HSE06 gives ZnAg2SiS4 (Fmm2, no. 42) an atomic volume of 21.0 Å3/atom. r2SCAN predicts that Cs2Hg3Ge2S8 (P-1, no. 2) has an atomic volume of 29.2 Å3/atom.